Crystal & System & Theory & Remark & Total net spin on lanthanum atoms [electrons] & Total net spin on oxygen atoms [electrons] & Total net spin on silicon atoms [electrons] \\
\hline
hexagonal La2O3 & vacancy-Si pair (V_La–Si_La), spin-1/2 center with charge -1 and roughly C1 symmetry & PBEsol on HSE06 geometries & this charge is never the stable one & -0.01 & 1.01 & 0.00 \\